First-principles data

Within GGA-PBEsol, CuPt₂Sc [P4/mmm] is found to have a formation energy per atom of -0.90 eV atom⁻¹.